{"compound": "orthorhombic intermetallic TiV₂Ir", "space_group": "Ama2", "method": "r2SCAN meta-GGA", "ρλ along the worst axis [×10⁻¹⁶ Ω m²]": 16.3}
{"compound": "orthorhombic EuAl₂CmO₆", "space_group": "Imm2", "method": "r2SCAN meta-GGA", "formation energy per atom [eV/atom]": -3.37}
{"compound": "trigonal KCuRe₂O₈ (potassium copper rhenium oxide)", "space_group": "P3̄", "method": "r2SCAN meta-GGA", "energy above the convex hull [meV/atom]": 37, "E_coh [eV/atom]": 5.25, "density [g cm⁻³]": 5.15, "DFT+SOC formation energy [eV/atom]": -1.696}
{"compound": "cubic Rb₂PbNiBr₆ (rubidium lead nickel bromide)", "space_group": "Fm3̄m", "method": "r²SCAN+U+rVV10", "magnitude of the Ni spin magnetic moment with spin-orbit coupling [μ_B]": 1.59}
{"compound": "tetragonal intermetallic Pd₃AgGa₂", "space_group": "P4/mmm", "method": "r2SCAN meta-GGA", "ρλ along the worst axis [×10⁻¹⁶ Ω m²]": 12.7}
{"compound": "orthorhombic intermetallic Ca₃CuZn₂", "space_group": "Pnma", "method": "r2SCAN meta-GGA", "average volume per atom [Å3/atom]": 25.7}
{"compound": "orthorhombic La₃Pd₂Si₃ (lanthanum palladium silicide)", "space_group": "Cmcm", "method": "r2SCAN meta-GGA", "reflectance at a wavelength of 450 nm [%]": 42, "reflectance at a wavelength of 550 nm [%]": 43, "reflectance at a wavelength of 633 nm [%]": 45, "reflectance at a wavelength of 650 nm [%]": 45}
{"compound": "orthorhombic Hf₃Ga₂Sb (hafnium gallium antimonide)", "space_group": "Pbcm", "method": "r2SCAN meta-GGA", "ρλ along the worst axis [×10⁻¹⁶ Ω m²]": 50.0}
{"compound": "tetragonal intermetallic HfRh₆Ga", "space_group": "P4/mmm", "method": "r2SCAN meta-GGA", "bulk elastic modulus [GPa]": 239}
{"compound": "K2Mn2O3", "space_group": "P21/c", "method": "HSE06 hybrid DFT", "size of the largest magnetic moment inside any manganese atomic sphere [μ_B]": 3.93}
{"compound": "monoclinic CrTi₂Te₆ (chromium titanium telluride)", "space_group": "C2/m", "method": "r²SCAN+rVV10", "shortest Ti–Te distance [Å]": 2.72, "shortest Cr–Te distance [Å]": 2.73}
{"compound": "tetragonal LiUO₂(PO₄)·4H₂O", "space_group": "P4/n", "method": "r²SCAN+rVV10", "Bader partial charge averaged over Li sites [e]": 0.91, "Bader partial charge averaged over U sites [e]": 3.11, "Bader partial charge averaged over H sites [e]": 0.63, "Bader partial charge averaged over P sites [e]": 3.88, "Bader partial charge averaged over O sites [e]": -1.30}
{"compound": "orthorhombic Y₃SbTe₂", "space_group": "Immm", "method": "r²SCAN+rVV10", "tellurium 5s band centre (filled states only, Fermi level at zero) [eV]": -12.88, "Te 5p orbital occupancy per atom": 4.5, "tellurium 5p band centre (filled states only, Fermi level at zero) [eV]": -4.58}
{"compound": "orthorhombic Tb₃O₂(SeO₃)₂Cl", "space_group": "Pnma", "method": "r2SCAN meta-GGA", "O 2p orbital occupancy per atom": 4.9, "occupied O 2p band center relative to the valence band maximum [eV]": -2.46}
{"compound": "monoclinic intermetallic Ag₂Zn₅Ga₄", "space_group": "C2/m", "method": "r2SCAN meta-GGA", "Ga 4p orbital occupancy per atom": 2.5, "gallium 4p band centre (filled states only, Fermi level at zero) [eV]": -3.78}
{"compound": "trigonal ordered SbSeBr₀.₅Cl₀.₅", "space_group": "P3m1", "method": "r²SCAN+rVV10", "in-plane (ab) electron effective mass [m0]": 0.25, "m_e* along c [m0]": 1.6}